First-principles data

HSE06 predicts that the lithium manganese oxide Li14Mn2O9 in P-3 ((0001) in-plane biaxial strain of +2%) has a total magnetic moment per atom of 0.40 μB per atom.
PBEsol+SOC predicts that intermetallic HfFe4Pt in F-43m (↑↑↓↓ spin order) has a total magnetic moment per atom of 0.00 μB per atom.